Calculated properties

the gas-phase dissociation PtOCl2 → PtOCl + Cl by CCSD(T)//ωB97X-D3(BJ) (remark: not checked against measurements; a ground state's spin is unsure) => bond dissociation energy at 0 K 1.97 eV